First-principles data

With collision-limit rate theory on PW6B95-D3(BJ)//ωB97X-D3(BJ), we obtain for the gas-phase ligand exchange TaF5 + Ga(CH3)3 → Ta(CH3)F4 + Ga(CH3)2F (remark: not checked against measurements; no saddle was found, and the real rate may be far lower) a log10 of an upper bound on the high-pressure-limit rate coefficient in cm³ molecule⁻¹ s⁻¹ at 100 °C of -12.7, a log10 of an upper bound on the high-pressure-limit rate coefficient in cm³ molecule⁻¹ s⁻¹ at 200 °C of -11.8, a log10 of an upper bound on the high-pressure-limit rate coefficient in cm³ molecule⁻¹ s⁻¹ at 300 °C of -11.2 and a log10 of an upper bound on the high-pressure-limit rate coefficient in cm³ molecule⁻¹ s⁻¹ at 400 °C of -10.7. Calculations on the gas-phase ligand exchange Ga(C2H5)(CH3)2 + Al(CH3)3 → Ga(CH3)3 + Al(C2H5)(CH3)2 with collision-limit rate theory on ωB97M-V//ωB97X-D3(BJ) (remark: not checked against measurements; no saddle was found, and the real rate may be far lower) yield a log10 of an upper bound on the high-pressure-limit rate coefficient in cm³ molecule⁻¹ s⁻¹ at 100 °C of -10.1, a log10 of an upper bound on the high-pressure-limit rate coefficient in cm³ molecule⁻¹ s⁻¹ at 200 °C of -10.0, a log10 of an upper bound on the high-pressure-limit rate coefficient in cm³ molecule⁻¹ s⁻¹ at 300 °C of -9.9 and a log10 of an upper bound on the high-pressure-limit rate coefficient in cm³ molecule⁻¹ s⁻¹ at 400 °C of -9.8. Calculations on the gas-phase ligand-exchange reaction HfH3I + BH3 → HfH4 + BH2I with collision-limit rate theory on PBE0-D3(BJ)//ωB97X-D3(BJ) (remark: not checked against measurements; no saddle was found, and the real rate may be far lower; the pair may be trapped as a complex) yield a log10 of an upper bound on the high-pressure-limit rate coefficient in cm³ molecule⁻¹ s⁻¹ at 100 °C of -27.3, a log10 of an upper bound on the high-pressure-limit rate coefficient in cm³ molecule⁻¹ s⁻¹ at 200 °C of -23.5, a log10 of an upper bound on the high-pressure-limit rate coefficient in cm³ molecule⁻¹ s⁻¹ at 300 °C of -21.1 and a log10 of an upper bound on the high-pressure-limit rate coefficient in cm³ molecule⁻¹ s⁻¹ at 400 °C of -19.3. With collision-limit rate theory on ωB97M-V//ωB97X-D3(BJ), we obtain for the gas-phase protolysis InCl3 + H2O2 → In(OOH)Cl2 + HCl (remark: this method missed its lab check on rates; no saddle was found, and the real rate may be far lower) a log10 of an upper bound on the high-pressure-limit rate coefficient in cm³ molecule⁻¹ s⁻¹ at 100 °C of -20.7, a log10 of an upper bound on the high-pressure-limit rate coefficient in cm³ molecule⁻¹ s⁻¹ at 200 °C of -18.3, a log10 of an upper bound on the high-pressure-limit rate coefficient in cm³ molecule⁻¹ s⁻¹ at 300 °C of -16.7 and a log10 of an upper bound on the high-pressure-limit rate coefficient in cm³ molecule⁻¹ s⁻¹ at 400 °C of -15.6. Calculations on the gas-phase ligand exchange TiHCl3 + AlH3 → TiH2Cl2 + AlH2Cl with collision-limit rate theory on PW6B95-D3(BJ)//ωB97X-D3(BJ) (remark: not checked against measurements; no saddle was found, and the real rate may be far lower) yield a log10 of an upper bound on the high-pressure-limit rate coefficient in cm³ molecule⁻¹ s⁻¹ at 100 °C of -13.2, a log10 of an upper bound on the high-pressure-limit rate coefficient in cm³ molecule⁻¹ s⁻¹ at 200 °C of -12.1, a log10 of an upper bound on the high-pressure-limit rate coefficient in cm³ molecule⁻¹ s⁻¹ at 300 °C of -11.4 and a log10 of an upper bound on the high-pressure-limit rate coefficient in cm³ molecule⁻¹ s⁻¹ at 400 °C of -10.9. With collision theory for hard spheres 5 Å across, we obtain for the gas-phase ligand exchange InHF2 + BH3 → InH2F + BH2F (remark: not checked against measurements; no saddle was found, and the real rate may be far lower) a log10 of an upper bound on the high-pressure-limit rate coefficient in cm³ molecule⁻¹ s⁻¹ at 100 °C of -9.2, a log10 of an upper bound on the high-pressure-limit rate coefficient in cm³ molecule⁻¹ s⁻¹ at 200 °C of -9.2, a log10 of an upper bound on the high-pressure-limit rate coefficient in cm³ molecule⁻¹ s⁻¹ at 300 °C of -9.1 and a log10 of an upper bound on the high-pressure-limit rate coefficient in cm³ molecule⁻¹ s⁻¹ at 400 °C of -9.1. Calculations on the gas-phase protolysis Rh(Me-amd)(CO)2 + HBr → RhBr(CO)2 + HMe-amd (HMe-amd: N,N'-dimethylacetamidine, Me-amd: N,N'-dimethylacetamidinate) with collision-limit rate theory on PW6B95-D3(BJ)//ωB97X-D3(BJ) (remark: the same calculation in ωB97M-V missed its lab check on rates; no saddle was found, and the real rate may be far lower; the pair may be trapped as a complex) yield a log10 of an upper bound on the high-pressure-limit rate coefficient in cm³ molecule⁻¹ s⁻¹ at 100 °C of -10.2, a log10 of an upper bound on the high-pressure-limit rate coefficient in cm³ molecule⁻¹ s⁻¹ at 200 °C of -9.7, a log10 of an upper bound on the high-pressure-limit rate coefficient in cm³ molecule⁻¹ s⁻¹ at 300 °C of -9.5 and a log10 of an upper bound on the high-pressure-limit rate coefficient in cm³ molecule⁻¹ s⁻¹ at 400 °C of -9.5. With collision-limit rate theory on r2SCAN-D4//ωB97X-D3(BJ), we obtain for the gas-phase ligand-exchange reaction TiH2Cl2 + AlH3 → TiH3Cl + AlH2Cl (remark: not checked against measurements; no saddle was found, and the real rate may be far lower; the pair may be trapped as a complex) a log10 of an upper bound on the high-pressure-limit rate coefficient in cm³ molecule⁻¹ s⁻¹ at 100 °C of -16.1, a log10 of an upper bound on the high-pressure-limit rate coefficient in cm³ molecule⁻¹ s⁻¹ at 200 °C of -14.5, a log10 of an upper bound on the high-pressure-limit rate coefficient in cm³ molecule⁻¹ s⁻¹ at 300 °C of -13.5 and a log10 of an upper bound on the high-pressure-limit rate coefficient in cm³ molecule⁻¹ s⁻¹ at 400 °C of -12.7. Calculations on the gas-phase ligand exchange Ni(CH2CHCH2)Cp + Ga(CH3)3 → Ni(CH3)Cp + Ga(CH2CHCH2)(CH3)2 with collision-limit rate theory on r2SCAN-D4//ωB97X-D3(BJ) (remark: not checked against measurements; no saddle was found, and the real rate may be far lower; part of the path wasn't followed, so the barrier may be higher; one step's saddle wasn't found in DFT; needs a change of spin, so may be far slower) yield a singlet-channel upper bound on log₁₀[k_∞(100 °C)/(cm³ molecule⁻¹ s⁻¹)] of -27.5, a singlet-channel upper bound on log₁₀[k_∞(200 °C)/(cm³ molecule⁻¹ s⁻¹)] of -23.1, a singlet-channel upper bound on log₁₀[k_∞(300 °C)/(cm³ molecule⁻¹ s⁻¹)] of -20.3 and a singlet-channel upper bound on log₁₀[k_∞(400 °C)/(cm³ molecule⁻¹ s⁻¹)] of -18.3. Calculations on the homogeneous gas-phase protolytic reaction between AlHF2 and H2 producing AlH2F and HF with collision-limit rate theory on CCSD(T)//ωB97X-D3(BJ) (remark: the same calculation in ωB97M-V missed its lab check on rates; no saddle was found, and the real rate may be far lower) yield a log10 of an upper bound on the high-pressure-limit rate coefficient in cm³ molecule⁻¹ s⁻¹ at 100 °C of -32.9, a log10 of an upper bound on the high-pressure-limit rate coefficient in cm³ molecule⁻¹ s⁻¹ at 200 °C of -27.6, a log10 of an upper bound on the high-pressure-limit rate coefficient in cm³ molecule⁻¹ s⁻¹ at 300 °C of -24.2 and a log10 of an upper bound on the high-pressure-limit rate coefficient in cm³ molecule⁻¹ s⁻¹ at 400 °C of -21.8. With collision-limit rate theory on PW6B95-D3(BJ)//ωB97X-D3(BJ), we obtain for the homogeneous gas-phase protolytic reaction between In(NH2)2Cl and NH3 producing In(NH2)3 and HCl (remark: the same calculation in ωB97M-V missed its lab check on rates; no saddle was found, and the real rate may be far lower) a log10 of an upper bound on the high-pressure-limit rate coefficient in cm³ molecule⁻¹ s⁻¹ at 100 °C of -26.1, a log10 of an upper bound on the high-pressure-limit rate coefficient in cm³ molecule⁻¹ s⁻¹ at 200 °C of -22.5, a log10 of an upper bound on the high-pressure-limit rate coefficient in cm³ molecule⁻¹ s⁻¹ at 300 °C of -20.2 and a log10 of an upper bound on the high-pressure-limit rate coefficient in cm³ molecule⁻¹ s⁻¹ at 400 °C of -18.5. With collision-limit rate theory on CCSD(T)//ωB97X-D3(BJ), we obtain for the gas-phase ligand-exchange reaction YCl3 + AlI3 → YCl2I + AlClI2 (remark: not checked against measurements; no saddle was found, and the real rate may be far lower; the pair may be trapped as a complex) a log10 of an upper bound on the high-pressure-limit rate coefficient in cm³ molecule⁻¹ s⁻¹ at 100 °C of -9.7, a log10 of an upper bound on the high-pressure-limit rate coefficient in cm³ molecule⁻¹ s⁻¹ at 200 °C of -9.7, a log10 of an upper bound on the high-pressure-limit rate coefficient in cm³ molecule⁻¹ s⁻¹ at 300 °C of -9.6 and a log10 of an upper bound on the high-pressure-limit rate coefficient in cm³ molecule⁻¹ s⁻¹ at 400 °C of -9.6. With collision-limit rate theory on PBE0-D3(BJ)//ωB97X-D3(BJ), we obtain for the gas-phase ligand exchange Ir(cod)Cp + AlCl3 → Ir(cod)Cl + AlCpCl2 (cod: 1,5-cyclooctadiene) (remark: not checked against measurements; no saddle was found, and the real rate may be far lower; one step's saddle wasn't found in DFT) a log10 of an upper bound on the high-pressure-limit rate coefficient in cm³ molecule⁻¹ s⁻¹ at 100 °C of -28.2, a log10 of an upper bound on the high-pressure-limit rate coefficient in cm³ molecule⁻¹ s⁻¹ at 200 °C of -23.9, a log10 of an upper bound on the high-pressure-limit rate coefficient in cm³ molecule⁻¹ s⁻¹ at 300 °C of -21.0 and a log10 of an upper bound on the high-pressure-limit rate coefficient in cm³ molecule⁻¹ s⁻¹ at 400 °C of -19.0. With collision-limit rate theory on PW6B95-D3(BJ)//ωB97X-D3(BJ), we obtain for the homogeneous gas-phase protolytic reaction between Ti(NH2)3Br and NH3 producing Ti(NH2)4 and HBr (remark: the same calculation in ωB97M-V missed its lab check on rates; no saddle was found, and the real rate may be far lower) a log10 of an upper bound on the high-pressure-limit rate coefficient in cm³ molecule⁻¹ s⁻¹ at 100 °C of -24.1, a log10 of an upper bound on the high-pressure-limit rate coefficient in cm³ molecule⁻¹ s⁻¹ at 200 °C of -20.9, a log10 of an upper bound on the high-pressure-limit rate coefficient in cm³ molecule⁻¹ s⁻¹ at 300 °C of -18.7 and a log10 of an upper bound on the high-pressure-limit rate coefficient in cm³ molecule⁻¹ s⁻¹ at 400 °C of -17.2. With collision-limit rate theory on r2SCAN-D4//ωB97X-D3(BJ), we obtain for the homogeneous gas-phase protolytic reaction between In(OH)2Cl and H2O producing In(OH)3 and HCl (remark: the same calculation in ωB97M-V missed its lab check on rates; no saddle was found, and the real rate may be far lower) a log10 of an upper bound on the high-pressure-limit rate coefficient in cm³ molecule⁻¹ s⁻¹ at 100 °C of -21.6, a log10 of an upper bound on the high-pressure-limit rate coefficient in cm³ molecule⁻¹ s⁻¹ at 200 °C of -19.0, a log10 of an upper bound on the high-pressure-limit rate coefficient in cm³ molecule⁻¹ s⁻¹ at 300 °C of -17.3 and a log10 of an upper bound on the high-pressure-limit rate coefficient in cm³ molecule⁻¹ s⁻¹ at 400 °C of -16.1. With collision-limit rate theory on PW6B95-D3(BJ)//ωB97X-D3(BJ), we obtain for the gas-phase protolysis Sc(CH3O)2Cl + CH3OH → Sc(CH3O)3 + HCl (remark: the same calculation in ωB97M-V missed its lab check on rates; no saddle was found, and the real rate may be far lower) a log10 of an upper bound on the high-pressure-limit rate coefficient in cm³ molecule⁻¹ s⁻¹ at 100 °C of -16.3, a log10 of an upper bound on the high-pressure-limit rate coefficient in cm³ molecule⁻¹ s⁻¹ at 200 °C of -15.0, a log10 of an upper bound on the high-pressure-limit rate coefficient in cm³ molecule⁻¹ s⁻¹ at 300 °C of -14.1 and a log10 of an upper bound on the high-pressure-limit rate coefficient in cm³ molecule⁻¹ s⁻¹ at 400 °C of -13.5. Calculations on the homogeneous gas-phase protolytic reaction between In(OH)2F and H2O producing In(OH)3 and HF with collision-limit rate theory on PW6B95-D3(BJ)//ωB97X-D3(BJ) (remark: the same calculation in ωB97M-V missed its lab check on rates; no saddle was found, and the real rate may be far lower) yield a log10 of an upper bound on the high-pressure-limit rate coefficient in cm³ molecule⁻¹ s⁻¹ at 100 °C of -14.4, a log10 of an upper bound on the high-pressure-limit rate coefficient in cm³ molecule⁻¹ s⁻¹ at 200 °C of -13.3, a log10 of an upper bound on the high-pressure-limit rate coefficient in cm³ molecule⁻¹ s⁻¹ at 300 °C of -12.6 and a log10 of an upper bound on the high-pressure-limit rate coefficient in cm³ molecule⁻¹ s⁻¹ at 400 °C of -12.2. With collision-limit rate theory on PBE0-D3(BJ)//ωB97X-D3(BJ), we obtain for the homogeneous gas-phase protolytic reaction between RhHCl2 and H2 producing RhH2Cl and HCl (remark: the same calculation in ωB97M-V missed its lab check on rates; no saddle was found, and the real rate may be far lower; one step's saddle wasn't found in DFT; the pair may lose H2 instead; needs a change of spin, so may be far slower) a singlet-channel upper bound on log₁₀[k_∞(100 °C)/(cm³ molecule⁻¹ s⁻¹)] of -12.0, a singlet-channel upper bound on log₁₀[k_∞(200 °C)/(cm³ molecule⁻¹ s⁻¹)] of -11.3, a singlet-channel upper bound on log₁₀[k_∞(300 °C)/(cm³ molecule⁻¹ s⁻¹)] of -10.8 and a singlet-channel upper bound on log₁₀[k_∞(400 °C)/(cm³ molecule⁻¹ s⁻¹)] of -10.5. Calculations on the gas-phase ligand-exchange reaction VOCl3 + AlH(CH3)2 → VH(O)Cl2 + Al(CH3)2Cl with collision theory for hard spheres 5 Å across (remark: not checked against measurements; no saddle was found, and the real rate may be far lower) yield a log10 of an upper bound on the high-pressure-limit rate coefficient in cm³ molecule⁻¹ s⁻¹ at 100 °C of -9.5, a log10 of an upper bound on the high-pressure-limit rate coefficient in cm³ molecule⁻¹ s⁻¹ at 200 °C of -9.4, a log10 of an upper bound on the high-pressure-limit rate coefficient in cm³ molecule⁻¹ s⁻¹ at 300 °C of -9.4 and a log10 of an upper bound on the high-pressure-limit rate coefficient in cm³ molecule⁻¹ s⁻¹ at 400 °C of -9.3. With collision-limit rate theory on ωB97M-V//ωB97X-D3(BJ), we obtain for the gas-phase ligand-exchange reaction TiH3I + AlH3 → TiH4 + AlH2I (remark: not checked against measurements; no saddle was found, and the real rate may be far lower; the pair may be trapped as a complex) a log10 of an upper bound on the high-pressure-limit rate coefficient in cm³ molecule⁻¹ s⁻¹ at 100 °C of -15.1, a log10 of an upper bound on the high-pressure-limit rate coefficient in cm³ molecule⁻¹ s⁻¹ at 200 °C of -13.9, a log10 of an upper bound on the high-pressure-limit rate coefficient in cm³ molecule⁻¹ s⁻¹ at 300 °C of -13.1 and a log10 of an upper bound on the high-pressure-limit rate coefficient in cm³ molecule⁻¹ s⁻¹ at 400 °C of -12.5. With collision-limit rate theory on PW6B95-D3(BJ)//ωB97X-D3(BJ), we obtain for the gas-phase ligand-exchange reaction HfH2Cl2 + AlH3 → HfH3Cl + AlH2Cl (remark: not checked against measurements; no saddle was found, and the real rate may be far lower; the pair may be trapped as a complex) a log10 of an upper bound on the high-pressure-limit rate coefficient in cm³ molecule⁻¹ s⁻¹ at 100 °C of -17.0, a log10 of an upper bound on the high-pressure-limit rate coefficient in cm³ molecule⁻¹ s⁻¹ at 200 °C of -15.2, a log10 of an upper bound on the high-pressure-limit rate coefficient in cm³ molecule⁻¹ s⁻¹ at 300 °C of -14.0 and a log10 of an upper bound on the high-pressure-limit rate coefficient in cm³ molecule⁻¹ s⁻¹ at 400 °C of -13.2. With collision-limit rate theory on ωB97M-V//ωB97X-D3(BJ), we obtain for the gas-phase ligand-exchange reaction NbI5 + Al(CH3)2Cl → NbClI4 + Al(CH3)2I (remark: not checked against measurements; no saddle was found, and the real rate may be far lower; one step's saddle wasn't found in DFT) a log10 of an upper bound on the high-pressure-limit rate coefficient in cm³ molecule⁻¹ s⁻¹ at 100 °C of -9.8, a log10 of an upper bound on the high-pressure-limit rate coefficient in cm³ molecule⁻¹ s⁻¹ at 200 °C of -9.7, a log10 of an upper bound on the high-pressure-limit rate coefficient in cm³ molecule⁻¹ s⁻¹ at 300 °C of -9.7 and a log10 of an upper bound on the high-pressure-limit rate coefficient in cm³ molecule⁻¹ s⁻¹ at 400 °C of -9.6. Calculations on the homogeneous gas-phase protolytic reaction between HfH2F2 and H2 producing HfH3F and HF with collision-limit rate theory on CCSD(T)//ωB97X-D3(BJ) (remark: the same calculation in ωB97M-V missed its lab check on rates; no saddle was found, and the real rate may be far lower) yield a log10 of an upper bound on the high-pressure-limit rate coefficient in cm³ molecule⁻¹ s⁻¹ at 100 °C of -41.0, a log10 of an upper bound on the high-pressure-limit rate coefficient in cm³ molecule⁻¹ s⁻¹ at 200 °C of -34.1, a log10 of an upper bound on the high-pressure-limit rate coefficient in cm³ molecule⁻¹ s⁻¹ at 300 °C of -29.6 and a log10 of an upper bound on the high-pressure-limit rate coefficient in cm³ molecule⁻¹ s⁻¹ at 400 °C of -26.4. With collision theory for hard spheres 5 Å across, we obtain for the gas-phase ligand exchange Sn(N(CH3)2)4 + AlCl3 → Sn(N(CH3)2)3Cl + Al(N(CH3)2)Cl2 (remark: not checked against measurements; no saddle was found, and the real rate may be far lower; the pair may be trapped as a complex) a log10 of an upper bound on the high-pressure-limit rate coefficient in cm³ molecule⁻¹ s⁻¹ at 100 °C of -9.6, a log10 of an upper bound on the high-pressure-limit rate coefficient in cm³ molecule⁻¹ s⁻¹ at 200 °C of -9.6, a log10 of an upper bound on the high-pressure-limit rate coefficient in cm³ molecule⁻¹ s⁻¹ at 300 °C of -9.5 and a log10 of an upper bound on the high-pressure-limit rate coefficient in cm³ molecule⁻¹ s⁻¹ at 400 °C of -9.5.